DFT results

## Al(CH3CH(CH2)CH3)3 adsorbed on Al/Sc-terminated Al3Sc(111) precovered with 2.5 (Cp) per nm², 2.03 nm² cell
rev-vdW-DF2 results
length of the longest Al-C bond within the adsorbed species: 2.00 Å
longest intra-adsorbate C-C bond length: 1.54 Å